DFT results

formula & space group & system & theory & remark & surface energy σ [J m⁻²] \\
\hline
BaLaN$_4$ (barium lanthanum nitride) & C2 & (20$\bar{3}$)-oriented surface & r²SCAN & - & 0.75 \\
Tm5Pb3Ge & C2/m & (001) surface & r²SCAN & - & 1.12 \\
Sr$_2$ScSbO$_6$ & P2$_1$/c & (100)-oriented surface & r²SCAN & - & 1.50 \\
Mg$_5$Ag$_2$P$_4$ (magnesium silver phosphide) & I$\bar{4}$2m & (110)-oriented surface & r²SCAN & - & 0.78 \\
Si2O(O2)3 & R-3m & (0001) surface & r²SCAN & perhaps lowered by a distortion & 0.56 \\
RaPrCuS$_3$ (radium praseodymium copper sulfide) & Pnma & (101)-oriented surface & r2SCAN+rVV10 & - & 0.86 \\
Hf$_5$Al$_3$N (hafnium aluminum nitride) & P6$_3$/mcm & (11$\bar{2}$1)-oriented surface & r²SCAN & - & 2.12 \\
Li$_8$CuAg$_2$AuSb$_4$ & I$\bar{4}$2m & (112)-oriented surface & r²SCAN & may be polar & 0.51 \\
YMgScS$_4$ (yttrium magnesium scandium sulfide) & Imma & (110)-oriented surface & r²SCAN & - & 0.61 \\
CaSc$_3$O$_5$ (calcium scandium oxide) & Cmcm & (012)-oriented surface & r²SCAN & - & 1.32 \\
Sc12C5S7 & C2/m & (13-3) surface & r²SCAN & - & 0.92 \\
Th3As4 & I-43d & (411) surface & r²SCAN & may be polar & 1.26 \\
Cs$_2$LiTaO$_4$ (cesium lithium tantalum oxide) & Fddd & (001)-oriented surface & r²SCAN & - & 0.17 \\
Li$_2$MgNb$_4$O$_8$ (lithium magnesium niobium oxide) & P2/m & (001)-oriented surface & r²SCAN & may be polar & 1.88 \\
VCrB$_2$ (vanadium chromium boride) & Amm2 & (001)-oriented surface, non-spin-polarized & r²SCAN & - & 3.73 \\
aluminium monoxycarbide & I$\bar{4}$2d & (100)-oriented surface & r2SCAN+rVV10 & - & 2.44 \\